First-principles data

Ru(CH2CHCH2)(a) → Ru(a) + CH2CHCH2(a) on the (0001) face of ruthenium | optB88-vdW//rev-vdW-DF2 (remark: this method puts whole depositions too far uphill) | reaction energy with each species adsorbed separately 0.10 eV
otherwise H-covered Si(001)-2×1 with rebonded SB steps, reaction C2H2(g) → C2H2* (addition to dangling bonds; one C atom bonds to each site) at two neighbouring rebonded atoms at a step's foot (bare Si and bare Si), 4.73 nm² cell | ωB97M-V//r²SCAN+rVV10 (remark: not checked against measurements) | ΔE_rxn from the separated reactants to the product -3.53 eV
TiSi2(131) surface step CH3CHCH(ad) → CH2CHCH(ad) + H(ad) (Strukturbericht C54, Si/Ti-terminated, cell edges a < b < c) | optB88-vdW//rev-vdW-DF2 (remark: not checked against measurements) | reaction energy with each species adsorbed separately 0.08 eV
a-Ta2O5 slab with 4.7 surface OH per nm², reaction Hf(NMe2)4 → HfC8H24N4(H2)* (in which the surface's O-H bond parts, with what it took from the surface in brackets; Hf(NMe2)4 = tetrakis(dimethylamido)hafnium) at a full inhibitor layer of bis(dimethylamino)dimethylsilane (bound by SiMe2(NMe2)2 + H* → SiC4H12N* + C2H7N; 3.1 per nm²), less one molecule per cell,, supercell area of 1.27 nm² | optB88-vdW//r²SCAN+rVV10 (remark: not checked against measurements; one patch of a glass that a learned potential made; the slab has a lower form) | reaction energy before product desorption, relative to the separated reactants -1.92 eV
surface reaction C5H4(C2H5)* → cyclo[C(CHCH3)CHCHCHCH]* + H* on the (111) facet of Ni | r²SCAN+rVV10//rev-vdW-DF2 (remark: not checked against measurements) | reaction energy with each species adsorbed separately -0.27 eV
β-Si3N4(0001) with 6.0 OH and 6.0 NH per nm², reaction O-H* + Mo(NtBu)2(NMe2)2 → O-Mo(NtBu)2(NMe2)* + HNMe2 (Mo(NtBu)2(NMe2)2 = bis(tert-butylimido)bis(dimethylamido)molybdenum), 1.50 nm² cell | ωB97M-V//r²SCAN+rVV10 (remark: not checked against measurements; the slab has a lower form) | reaction energy before product desorption, relative to the separated reactants -1.91 eV | reaction energy between isolated reactants and isolated products -1.39 eV | gaseous product desorption energy 0.52 eV
Cl-elimination step cyclo[CH(SiCl3)CHCHCHCH]* → cyclo[CH(SiCl2)CHCHCHCH]* + Cl* on a NiSi(111) slab with Ni/Si termination | RPBE//rev-vdW-DF2 (remark: not checked against measurements) | reaction energy with each species adsorbed separately -0.65 eV
hydroxylated ZrO2(-111) in the monoclinic phase, with 4.5 bridging OH/nm², reaction O-H* + Zr(NMe2)4 → O-Zr(NMe2)3* + HNMe2 (Zr(NMe2)4 = tetrakis(dimethylamido)zirconium) at a full inhibitor layer of (dimethylamino)trimethylsilane (bound by SiMe3(NMe2) + H* → SiC3H9* + C2H7N; 3.0 per nm²), supercell area of 1.33 nm² | optB88-vdW//r²SCAN+rVV10 (remark: not checked against measurements) | reaction energy before product desorption, relative to the separated reactants 2.60 eV | reaction energy between isolated reactants and isolated products 1.41 eV
reaction Rh(Me-amd)(CO)2* + O* → Rh(Me-amd)(CO)* + CO2* on Rh(111), Me-amd: N,N'-dimethylacetamidinate | optB88-vdW//rev-vdW-DF2 (remark: this method puts whole depositions too far uphill) | reaction energy with each species adsorbed separately 0.40 eV
the reaction MoF* + H* → Mo* + HF* on Mo(111) | RPBE//rev-vdW-DF2 (remark: this method puts whole depositions too far uphill) | reaction energy with each species adsorbed separately 1.75 eV
clean Pt(111) surface, reaction BuPO3H2 → C4H10O3P* + H* (by C-H scission; BuPO3H2 = butylphosphonic acid), supercell area of 1.07 nm² | RPBE//r²SCAN+rVV10 (remark: not checked against measurements; its electronic state is in doubt) | reaction energy before product desorption, relative to the separated reactants 0.73 eV
pristine TiN(100), reaction C5H13O2Si* + H2 → C5H14O2Si + H* at a full inhibitor layer of trimethoxy(propyl)silane (bound by Si(nPr)(OMe)3 → SiC5H13O2* + CH3O*; 1.7 per nm²), supercell area of 1.78 nm² | optB88-vdW//r²SCAN+rVV10 (remark: r2SCAN+rVV10 missed its lab check on layers' densities and losses) | reaction energy between isolated reactants and isolated products 2.24 eV
reaction Mo(N(CH3)2)4* + H* → Mo(N(CH3)2)3* + HN(CH3)2* on Si-terminated tetragonal MoSi2(112) | r²SCAN+rVV10//rev-vdW-DF2 (remark: this method puts whole depositions too far uphill) | reaction energy with each species adsorbed separately -3.77 eV
Si32P4O74 model of phosphosilicate glass with one phosphorus atom per eight silicon atoms, reaction Si-O + HCl → Si-Cl + H-O of one molecule with one Si-O bond, arithmetic mean across 3 typical bonds | rev-vdW-DF2 on r²SCAN+rVV10 geometries (remark: the same calculation in r2SCAN+rVV10 missed its lab check on reaction energies; the glass is a bond-switching model) | product-state energy with the free molecule plus empty glass as the zero of energy (negative = more stable) 0.82 eV
dissociation of adsorbed SiH2F2 into SiHF2* and H* on Si-terminated NiSi2(111) | RPBE//rev-vdW-DF2 (remark: not checked against measurements) | reaction energy with each species adsorbed separately -0.51 eV
H-covered Si(001)-2×1, with its top three layers of Ge, reaction H* + H* → H2(g) (recombinative desorption) at the two atoms of one dimer (Ge-H and Ge-H), 2.36 nm² cell | HSE06-D3(BJ)//r²SCAN+rVV10 with a ωB97M-V cluster correction (remark: not checked against measurements; other bonds change too; the surface rearranged as it relaxed) | net reaction energy to the desorbed, separated products 1.49 eV | pre-desorption reaction energy (to adsorbed products) 1.39 eV | ΔE_des of the gaseous product 0.10 eV
a-SiO2 slab with 4.1 surface OH per nm², reaction O-H* + MoCl5 → O-MoCl4* + HCl at a full inhibitor layer of (3-aminopropyl)triethoxysilane (bound by APTES + H* → SiC7H18NO2* + C2H6O; 1.4 per nm²), supercell area of 1.45 nm² | HSE06-D3(BJ)//r²SCAN+rVV10 (remark: not checked against measurements; one patch of a glass that a learned potential made; the separated products may be too high; the slab has a lower form) | reaction energy between isolated reactants and isolated products 0.01 eV
Cu2O(100) with 5.6 bridging OH/nm² (model of native copper oxide), reaction Mo(C6H6)2 → C12H11Mo* + H* (by C-H scission), supercell area of 1.43 nm² | rev-vdW-DF2//r²SCAN+rVV10 (remark: not checked against measurements; a structure isn't fully relaxed) | reaction energy from the separated reactants to the adsorbed products, with the surface annealed -0.79 eV
SiH3CH2CHCH2* dissociation to SiH2CH2CHCH2* + H* on Ni-terminated δ-Ni2Si(100) (cell axes ordered b < a < c) | rev-vdW-DF2 (remark: not checked against measurements) | reaction energy with each species adsorbed separately -0.26 eV
Re(0001) bearing 5.7 terrace Cl per nm², etch step *ReCl3 + *Cl → ReCl4(g) (the Re is an adatom, and takes Cl from the terrace), cell area 1.05 nm² | rev-vdW-DF2//r²SCAN+rVV10 (remark: not checked against measurements; the open-shell product is less sure) | energy change of reaction through to fully separated products 4.42 eV | energy change on desorption of the gaseous product 4.40 eV | desorption energy of the gaseous product from its lowest adsorbed form found 4.74 eV
glassy MgSiO3, reaction Mg-O + H2O → Mg-OH + H-O of one molecule with one Mg-O bond, attack at the Mg of one MgO5 unit, on a typical 1.99 Å bond whose leaving O is linked to 1 Si and 2 Mg at 121° and 145° to it | rev-vdW-DF2 on r²SCAN+rVV10 geometries (remark: the same calculation in r2SCAN+rVV10 missed its lab check on reaction energies; a learned potential made the glass; other bonds change too; the search is unsure in glasses with a metal; the attacked bond doesn't fully break; the product is barely a minimum) | product-state energy with the free molecule plus empty glass as the zero of energy (negative = more stable) 0.62 eV
reaction AlCpI2* → AlCpI* + I* on Al/Co-terminated CoAl(110) | r²SCAN+rVV10//rev-vdW-DF2 (remark: this method puts whole depositions too far uphill; a bond is so stretched that an adsorbate may be little more than its pieces; close to its periodic image, so may depend on the cell's size; the slab's lower magnetic state isn't used) | reaction energy with each species adsorbed separately 0.00 eV
amorphous Al2O3 with 7.2 OH per nm², reaction O-H* + Mo(NtBu)2(NMe2)2 → O-Mo(NtBu)2(NMe2)* + HNMe2 (Mo(NtBu)2(NMe2)2 = bis(tert-butylimido)bis(dimethylamido)molybdenum) at a full inhibitor layer of ethanol (bound by EtOH + OH* → C2H5O* + H2O; 5.4 per nm²), 1.11 nm² cell | ωB97M-V//r²SCAN+rVV10 (remark: not checked against measurements; a surface atom is drawn up, over an unknown barrier; one patch of a glass that a learned potential made; the slab has a lower form) | reaction energy before product desorption, relative to the separated reactants 0.81 eV
the reaction Co(acac)3* → Co(acac)2* + acac* on Si-terminated CoSi2(111), acac: acetylacetonate | RPBE//rev-vdW-DF2 (remark: this method puts whole depositions too far uphill) | reaction energy with each species adsorbed separately -0.68 eV